trigonal Se in P3121, -3% biaxial strain in the (0001) plane / PBE+D3(BJ) / out-of-plane strain normal to (0001) 1.748 %
trigonal ordered Sn0.25Si0.75C in P3m1, +2% biaxial strain in the (0001) plane / GGA-PBEsol / out-of-plane strain normal to (0001) -0.508 %
hexagonal Be2Hf2AlSb in P-6m2, -0.8% biaxial strain in the (0001) plane / LDA / out-of-plane strain normal to (0001) 0.719 %
trigonal ordered Hf0.2Ti0.8Se2 in P-3m1, -1.2% biaxial strain in the (0001) plane / PBE+D3(BJ) / out-of-plane strain normal to (0001) 0.551 %
rhombohedral Hf2ZrCN in R3m, -1% biaxial strain in the (0001) plane / r²SCAN / out-of-plane strain normal to (0001) 0.501 %
hexagonal CsK2 in P63/mmc, -3% biaxial strain in the (0001) plane / LDA / out-of-plane strain normal to (0001) 2.109 %
hexagonal VN in P63/mmc, -1% biaxial strain in the (0001) plane / GGA-PBEsol / out-of-plane strain normal to (0001) 0.475 %
hexagonal ZrNiAl in P-62m, -3% biaxial strain in the (0001) plane / GGA-PBEsol / out-of-plane strain normal to (0001) 5.711 %
rhombohedral TiTa6 in R-3, +0.75% biaxial strain in the (0001) plane / GGA-PBEsol / out-of-plane strain normal to (0001) -0.840 %
TaWSSe3 in P3m1, -0.75% biaxial strain in the (0001) plane / PBE+D3(BJ) / out-of-plane strain normal to (0001) 0.232 %
hexagonal ordered Ta0.5Nb0.5STe in P-6m2, -3% biaxial strain in the (0001) plane / PBE+D3(BJ) / out-of-plane strain normal to (0001) 3.648 %
rhombohedral Bi2Se3 in R-3m, +3% biaxial strain in the (0001) plane / PBE+D3(BJ) / out-of-plane strain normal to (0001) -3.373 %